Calculated properties

| Formula | System | Theory | Remark | ΔBE(O 1s) relative to the O mean in the defect-free film [eV] |
|---|---|---|---|---|
| low-density non-crystalline InGaZnO4 (mass density 5.24 g/cm³) | O atom (of a hydroxyl; neighbours Ga at 1.89 Å (which has 4 O), In at 2.31 Å (4 O); H at 0.975 Å; 0.97 Å from the defect) at interstitial H (charge -1; as a hydroxyl; nearest metals Ga at 2.5 Å, In at 2.8 Å, Zn at 3.1 Å, Ga at 3.2 Å and Zn at 5.4 Å) | HSE06 ΔSCF on r2SCAN geometries | a learned potential made the glass; it may ionize in a larger cell; metals trap two of the electrons, and in HSE06 such forms are almost never as stable as charge +1; includes a lasting rearrangement of the glass; without the cell's charged background, about 0.2 eV higher per unit of positive charge | 1.76 |